{"compound": "zinc-blende SiGe", "space_group": "F-43m, No. 216", "system": "substitutional Fe on the Si site (FeSi), an ordered alloy, net spin 4 μB at charge 0 and 5 μB at charge -1", "method": "r2SCAN", "remark": "the spin is unsure; the carrier changes its orbital on the way; depends on the cell's size; such barriers missed their lab check, and real ones can be far lower", "Marcus barrier for hole capture in charge state -1 [eV]": 0.25}
{"compound": "baddeleyite-type HfO2", "system": "substitutional Br on the O site (BrO), on the O site with 3 Hf neighbours at a mean 2.08 Å, net spin 0 μB at charge +3 and 1 μB at charge +2", "method": "HSE06", "remark": "it has rearranged away from the named sites; a lower electronic state was found; one charge is never the lowest (negative U); such barriers missed their lab check, and real ones can be far lower", "Marcus electron-capture barrier, q = +3 [eV]": 0.43}
{"compound": "alpha-Al2O3", "space_group": "R-3c, No. 167", "system": "Ru interstitial (Ru_i), net spin 1 μB at charge +3 and 0 μB at charge +2, in a metastable form at charge +2", "method": "HISS", "remark": "such barriers missed their lab check, and real ones can be far lower", "Marcus barrier for hole capture in charge state +2 [eV]": 0.68}
{"compound": "monoclinic ZrO2", "space_group": "P2_1/c, No. 14", "system": "substitutional Re on the Zr site (ReZr), net spin 1 μB at charge +2 and 2 μB at charge +1", "method": "HISS", "remark": "the host also self-traps holes; such barriers missed their lab check, and real ones can be far lower", "Marcus barrier for hole capture in charge state +1 [eV]": 0.32}
{"compound": "wurtzite GaN", "space_group": "P6_3mc, No. 186", "system": "W interstitial (W_i), net spin 2 μB at charge +2 and 1 μB at charge +1, in a metastable form at charge +2", "method": "HISS", "remark": "the carrier changes its orbital on the way; such barriers missed their lab check, and real ones can be far lower", "Marcus electron-capture barrier, q = +2 [eV]": 0.02}
{"compound": "β-Si3N4", "system": "substitutional B on the Si site (BSi), net spin 1 μB at charge 0 and 0 μB at charge -1", "method": "HISS", "remark": "such barriers missed their lab check, and real ones can be far lower", "Marcus barrier for hole capture in charge state -1 [eV]": 0.01}
{"compound": "diamond-cubic Ge", "space_group": "Fd-3m", "system": "Ni on Ge's site, net spin 1 μB at charge -1 and 2 μB at charge -2", "method": "r2SCAN", "remark": "the spin is unsure; other motions may carry the capture; such barriers missed their lab check, and real ones can be far lower", "Marcus barrier for hole capture in charge state -2 [eV]": 0.64}
{"compound": "beta-Ga2O3", "space_group": "C2/m, No. 12", "system": "substitutional W on the Ga site (WGa), on the Ga site with 6 O neighbours at a mean 2.00 Å, net spin 1 μB at charge +2 and 2 μB at charge +1", "method": "HSE06", "remark": "the carrier changes its orbital on the way; the host also self-traps holes; such barriers missed their lab check, and real ones can be far lower", "Marcus barrier for hole capture in charge state +1 [eV]": 0.97}
{"compound": "c-Si", "system": "Hf interstitial (Hf_i), net spin 2 μB at charge +2 and 3 μB at charge +1", "method": "DD-r²SCAN", "remark": "the spin is unsure; such barriers missed their lab check, and real ones can be far lower", "Marcus electron-capture barrier, q = +2 [eV]": 1.93, "Marcus barrier for hole capture in charge state +1 [eV]": 0.14}
{"compound": "alpha-quartz SiO2", "space_group": "P3221", "system": "Mg on Si's site next to interstitial H, net spin 1 μB at charge +2 and 0 μB at charge +1", "method": "HSE06", "remark": "it has rearranged away from the named sites; the same atoms are lower as another defect; from an extrapolated curve; such barriers missed their lab check, and real ones can be far lower", "Marcus barrier for hole capture in charge state +1 [eV]": 0.18}
{"compound": "c-In2O3", "system": "substitutional Al on the In site (AlIn), on the In site with 6 O neighbours at a mean 2.19 Å, net spin 1 μB at charge +1 and 0 μB at charge 0, in a metastable form at charge 0", "method": "DD-r²SCAN", "remark": "from an extrapolated curve; such barriers missed their lab check, and real ones can be far lower", "Marcus electron-capture barrier, q = +1 [eV]": 0.24}
{"compound": "zinc-blende GaAs", "space_group": "F-43m, No. 216", "system": "Ir interstitial (Ir_i), net spin 1 μB at charge 0 and 0 μB at charge -1", "method": "DD-r²SCAN", "remark": "other motions may carry the capture; the carrier changes its orbital on the way; such barriers missed their lab check, and real ones can be far lower", "Marcus barrier for hole capture in charge state -1 [eV]": 0.68}
{"compound": "4H-SiC", "space_group": "P63mc", "system": "Cu on Si's site, on the hexagonal site of Si, net spin 2 μB at charge -1 and 1 μB at charge -2", "method": "DD-r²SCAN", "remark": "such barriers missed their lab check, and real ones can be far lower", "Marcus electron-capture barrier, q = -1 [eV]": 1.23}
{"compound": "InGaZnO4", "space_group": "P2/m, No. 10", "system": "pair made of a H interstitial and substitutional Li on the Zn site (H_i–Li_Zn), with its cations ordered, net spin 1 μB at charge +1 and 0 μB at charge 0", "method": "DD-r²SCAN", "remark": "from an extrapolated curve; such barriers missed their lab check, and real ones can be far lower", "Marcus electron-capture barrier, q = +1 [eV]": 0.97, "classical barrier for hole capture at charge state 0 (configuration-coordinate diagram) [eV]": 0.02, "Marcus barrier for hole capture in charge state 0 [eV]": 0.03}
{"compound": "zincite (ZnO)", "system": "substitutional N on the O site (NO), net spin 2 μB at charge +1 and 1 μB at charge 0", "method": "HSE06", "remark": "one charge is never the lowest (negative U); such barriers missed their lab check, and real ones can be far lower", "Marcus electron-capture barrier, q = +1 [eV]": 0.81, "classical barrier for hole capture at charge state 0 (configuration-coordinate diagram) [eV]": 0.03, "Marcus barrier for hole capture in charge state 0 [eV]": 0.04}